Computed values

CoPt2Ni (110) surface (space group #123), d_slab = 3.8 Å by r²SCAN → net magnetic moment 1.01 μB per atom
Ti2Co (space group #139) by LDA → net magnetic moment 0.00 μB per atom
MnFeCoNi (space group I-4m2), (100) surface, 6.9 Å film by HSEsol → net magnetic moment 2.42 μB per atom
FeCoAl2 (110) surface (space group #225), d_slab = 10.0 Å by LDA → net magnetic moment 0.22 μB per atom
BaLaFeO4 (space group I4mm), (100) surface, 7.5 Å film by r²SCAN → net magnetic moment 0.71 μB per atom
Hf6MnAsP (space group #174) by MS-B86bl → net magnetic moment 0.17 μB per atom
GdNiO3 (space group Pnma), (100) surface, 5.5 Å film by GGA-PBEsol → net magnetic moment 1.60 μB per atom
Na2Li2NpO5 (space group #8) by GGA-PBEsol → net magnetic moment 0.10 μB per atom
MnPdCo6 (space group #187) by r²SCAN → net magnetic moment 1.88 μB per atom
Hf2VS3Se3 (space group #8), two-dimensional crystal, 2-layer by HSE12s → net magnetic moment 0.17 μB per atom
MnFe6Al5, (010) thin film, around 12 Å thick, {110} surface in the parent cubic setting, substitutional Mg on the outermost Al sites by LDA → net magnetic moment 0.69 μB per atom
MnFe2F8 (101) surface (space group #121), d_slab = 8.7 Å by GGA-PBEsol (remark: not the ground state) → net magnetic moment 1.22 μB per atom